First-principles data

[r2SCAN+rVV10] Ag2ICl2 (space group Immm): unscreened plasma energy of free electrons = 2.68 eV, least unscreened plasma energy over polarisations = 0.72 eV, lowest plasmon = 2.58 eV, interband onset = 0.44 eV, width of clear window above plasmon = 2.09 eV, plasmonic quality −ε1/ε2 at 633 nm = 2.3
[r²SCAN] Ca2Pt4GeAs3 (space group P-4m2): unscreened plasma energy of free electrons = 4.27 eV, least unscreened plasma energy over polarisations = 3.62 eV, lowest plasmon = 15.00 eV, plasmonic quality −ε1/ε2 at 633 nm = 0.47, sunlight absorbed by an opaque piece = 43 %, daylight through a 10 nm film = 42 %
[r²SCAN] MgZr2Zn2 (space group P4/mbm): unscreened plasma energy of free electrons = 2.56 eV, least unscreened plasma energy over polarisations = 2.49 eV, lowest plasmon = 14.58 eV, plasmonic quality −ε1/ε2 at 633 nm = 0.24, sunlight absorbed by an opaque piece = 43 %, daylight through a 10 nm film = 26 %
[r²SCAN] Au3AgY (space group P21/m, monoclinic): unscreened plasma energy of free electrons = 4.65 eV, least unscreened plasma energy over polarisations = 4.28 eV, lowest plasmon = 10.68 eV, plasmonic quality −ε1/ε2 at 633 nm = 0.45, sunlight absorbed by an opaque piece = 37 %, daylight through a 10 nm film = 32 %
[r²SCAN] AuPdCa2As2 (space group P-6m2, hexagonal): unscreened plasma energy of free electrons = 3.91 eV, least unscreened plasma energy over polarisations = 0.54 eV, lowest plasmon = 13.19 eV, interband onset = 0.55 eV, sunlight absorbed by an opaque piece = 55 %, daylight through a 10 nm film = 36 %
[r²SCAN] Be12Cr (space group I4/mmm, tetragonal): unscreened plasma energy of free electrons = 4.41 eV, least unscreened plasma energy over polarisations = 3.89 eV, lowest plasmon = 19.86 eV, sunlight absorbed by an opaque piece = 46 %, daylight through a 10 nm film = 27 %, width of hyperbolic range = 0.00 eV
[r²SCAN] Sn2Ga3RhSc3 (space group P-62m, hexagonal): unscreened plasma energy of free electrons = 2.97 eV, lowest plasmon = 14.75 eV, sunlight absorbed by an opaque piece = 49 %, daylight through a 10 nm film = 21 %, width of hyperbolic range = 0.00 eV, mean interband ε2 from 800 to 2500 nm = 17
[r²SCAN] GaMgSr (space group P4/nmm, tetragonal): unscreened plasma energy of free electrons = 3.88 eV, least unscreened plasma energy over polarisations = 1.85 eV, lowest plasmon = 10.95 eV, plasmonic quality −ε1/ε2 at 633 nm = 0.20, sunlight absorbed by an opaque piece = 43 %, daylight through a 10 nm film = 25 %